DFT results

With HSE06+D3(BJ)-ATM, we obtain for BiSbSe2S (R3m) (remark: doubtful: it includes the strain energy of another functional's geometry) a ΔH_mix relative to BiSbS3 (R3m) and BiSbSe3 (R3m) of 16.48 meV atom⁻¹.